| formula | space group | system | theory | remark | result |
|---|---|---|---|---|---|
| aqueous cleavage of the Ti-N bond of Ti(NH2)3-NHTi(NH2)3 (a cluster model of a nitrogen-rich nitride of Ti) by HF | - | 3 further explicit waters, etchant at 1 mol/L, a path on which the metal first binds the new group | ωB97M-V/SMD//B3LYP-D4 | this method missed its lab check; includes the metal's uptake of water; the metal may hold too few waters; forms with a further bridge, which can be much lower, were left out | electronic energy of the reactant complex relative to the separated reactants -494.6 kJ/mol; electronic energy of the first transition state relative to the separated reactants (Ti-F forms) -494.1 kJ/mol; electronic energy of the intermediate relative to the separated reactants (with the bond whole and a new group other than water on the metal) -522.1 kJ/mol; electronic energy of the second transition state relative to the separated reactants (Ti-N breaks) -491.3 kJ/mol; electronic energy of the product complex relative to the separated reactants -513.9 kJ/mol |
| yttrium-doped wurtzite GaN (25% of cation sites) | - | stress-free, one quasi-random Ga36Y12N48 cell, uniform polarization reversal through the layered hexagonal structure | HSE06 on r2SCAN+rVV10 geometries | - | computed band gap (at the transition state) 2.2 eV |
| gaseous RuF2(NH2)⁻ | - | triplet, anion of: amidodifluororuthenium | ωB97M-V//ωB97X-D3(BJ) | the singlet is spin-contaminated, so the true gap is probably about twice this | electronic energy of the singlet relative to the triplet 0.39 eV |
| amorphous Si3N4 with 4.3 NH2 and 4.3 NH per nm² | - | reaction N-H* + Hf(OtBu)4 → N-Hf(OtBu)3* + tBuOH (Hf(OtBu)4 = tetrakis(tert-butoxo)hafnium) at a full inhibitor layer of butanal (bound by butanal → C4H8O*; 0.9 per nm²), 1.16 nm² cell | rev-vdW-DF2//r2SCAN+rVV10 | not checked against measurements; an unconfirmed saddle; its edge-sharing tetrahedra may be unusually reactive; one patch of a glass that a learned potential made; the slab has a lower form | transition-state energy (relative to the separated reactants) -0.43 eV; shift of the transition-state energy by the inhibitor (inhibited less uninhibited surface, each at its best site) 0.21 eV |
| elementary step Si2H6* → 2SiH3* on the Mo(111) surface | - | - | harmonic transition-state theory on r2SCAN+rVV10//rev-vdW-DF2 | the same calculation in rev-vdW-DF2 missed its lab check on barriers; it probably has a faster way to split | log10 of the forward rate constant in s⁻¹ (200 °C) 12.8; log10 of the forward rate constant in s⁻¹ (300 °C) 12.7; log10 of the forward rate constant in s⁻¹ (400 °C) 12.7; log10 of the backward rate constant in s⁻¹ (300 °C, per site at unit coverages) -19.1; log10 of the reaction probability per collision from the gas (300 °C) 0.0 |
| a-InGaZnO (In:Ga:Zn = 3:1:2) | - | In atom (bonded to 5 O at 2.04 to 2.26 Å), defect-free, quenched sample 4 | LAK on r2SCAN geometries | such values missed their lab check, which had only other elements; a learned potential made the glass; the sign means little, as η is near 1 | quadrupole coupling C_Q of ¹¹⁵In 224 MHz |
| delta′-Al3Li | Pm-3m | r2SCAN structure | hybrid DFT (HSE06) | - | product ρλ of resistivity and mean free path (constant mean free path) 8.26 ×10⁻¹⁶ Ω m² |
| association equilibrium [MoO4]²⁻ + C6H5NO2 ⇄ [MoO3(C6H4NO2)(OH)]²⁻ in aqueous medium | - | ligand, in any protonation state: picolinate | LC-ωPBE-D3(BJ)/SMD//B3LYP-D4 with no outer waters | not checked against measurements, and ωB97M-V/SMD's mean absolute error on binding constants is 8.1 log units | log10 of the equilibrium constant at 25 °C -2.4 |